First-principles data

ZrCuAl in Imma, orthorhombic by r²SCAN+rVV10 -> energy of formation -0.46 eV/atom
AlTeS in P21/c, monoclinic by GGA-PBEsol -> energy of formation -0.65 eV/atom
TiCo4Ge3 in I4/mmm by r2SCAN meta-GGA -> energy of formation -0.20 eV/atom
CsNaMgPb in Ama2, orthorhombic by GGA-PBEsol -> energy of formation -0.06 eV/atom
InTe in Pm-3m by MS0 -> energy of formation -0.02 eV/atom; vs lab value: InTe (I4/mcm): formation enthalpy = -17.2 kcal/mol (298 K)
MnAgCuAl in F-43m, cubic by GGA-PBEsol -> energy of formation 0.02 eV/atom
Ni2CoSn in F-43m, cubic by PET-OMat-S (machine-learned potential) -> energy of formation -0.02 eV/atom
HfIrSb in P-42m, tetragonal by optPBE-vdW -> energy of formation -0.64 eV/atom
SrCuAs in I41md, tetragonal by GGA-PBEsol -> energy of formation -0.76 eV/atom
BaHfPb2O6 in P4mm, tetragonal by GGA-PBEsol -> energy of formation -2.21 eV/atom
In2Pt in I4/mcm, tetragonal by OFR2 (remark: doubtful: it includes the strain energy of another functional's geometry) -> energy of formation -0.45 eV/atom
SmOF in P4/nmm, tetragonal by GGA-PBEsol -> energy of formation -3.45 eV/atom